Computed values

When CF2 adsorbate on the clean (111) surface of palladium (molecular adsorbate, areal density 0.95 nm⁻²) is calculated with r²SCAN+rVV10, the deformation energy of the surface is 0.11 eV, the deformation energy of the adsorbate is 0.06 eV, the interaction energy of the deformed adsorbate and surface is -3.05 eV, the nonlocal dispersion term of the adsorption energy is -0.23 eV, the zero-point energy change on adsorption is 0.07 eV and the highest harmonic wavenumber of the adsorbate is 1059 cm-1.